Computed values

Task: estimate the GGA-PBEsol result for monoclinic AsIn₄P₃ (space group Cm).
Answer: G_Hill 30.82 GPa and Hill Young's modulus EH 79.67 GPa

Task: estimate the PET-OMAD-S (machine-learned potential) result for monoclinic Hf₂S₇Sn₂Te (space group Cm).
Answer: G_Hill 22.08 GPa, Hill Young's modulus EH 55.57 GPa, Poisson's ratio (Voigt–Reuss–Hill average) 0.259, speed of sound (longitudinal, polycrystalline) 3.507 km s⁻¹, polycrystalline transverse sound velocity 2.001 km s⁻¹ and Debye temperature derived from elastic moduli 230.3 K